{"compound": "Sn₂Mo₃O₈", "space_group": "P3m1, trigonal", "method": "hybrid DFT (HSE06)", "theoretical energy gap [eV]": 1.90}
{"compound": "SrY₂BeO₅", "space_group": "Ima2, orthorhombic", "method": "DFT (r2SCAN)", "theoretical energy gap [eV]": 4.05}
{"compound": "chalcopyrite copper aluminium disulphide", "measured": "band gap = 3.45 eV", "method": "DD-r2SCANH with spin-orbit coupling", "theoretical energy gap [eV]": 3.44}
{"compound": "B₂SO₆", "space_group": "Fdd2, orthorhombic", "method": "PBE0", "theoretical energy gap [eV]": 9.68}
{"compound": "CsTiF₄", "space_group": "Cmmm, orthorhombic", "method": "DFT (r2SCAN)", "theoretical energy gap [eV]": 0.09}
{"compound": "Zr₂TaAlB₈", "space_group": "P6/mmm, hexagonal", "method": "DFT (r2SCAN)", "theoretical energy gap [eV]": 0.00}
{"compound": "PdI₂Br", "space_group": "C2/m, monoclinic", "method": "hybrid DFT (HSE06)", "theoretical energy gap [eV]": 0.34}
{"compound": "Cs2TaO2N", "space_group": "Cmcm", "method": "HSEsol", "theoretical energy gap [eV]": 3.66}